{"compound": "h-tungstia", "space_group": "P6/mmm", "system": "substitutional Si impurity at the O site (SiO) (site 1 of 2), 11.1% Si", "method": "vdW-DF-C09", "remark": "doubtful", "net spin magnetic moment per cell [μB]": 0.195, "largest local spin magnetic moment μ_spin [μB]": 0.087}
{"compound": "Ca4N2ClI", "space_group": "R-3m", "system": "neutral vacant I site (VI), 32-atom cell", "method": "DFT-PBEsol", "remark": "doubtful: the moment doesn't fit the electron count, so bands are partly filled on this k-mesh", "net spin magnetic moment per cell [μB]": 0.778, "largest local spin magnetic moment μ_spin [μB]": 0.015}
{"compound": "hexagonal YGaO3", "space_group": "P6_3cm", "system": "substitutional Zn impurity at the Ga site (ZnGa), 1 in 6", "method": "r²SCAN+D3(BJ)", "net spin magnetic moment per cell [μB]": 1, "largest local spin magnetic moment μ_spin [μB]": 0.171}
{"compound": "Sr8AuAs5", "space_group": "I-4", "system": "neutral Au-on-As antisite (site 1 of 2), 28-atom cell", "method": "r²SCAN+rVV10", "remark": "doubtful", "net spin magnetic moment per cell [μB]": 2}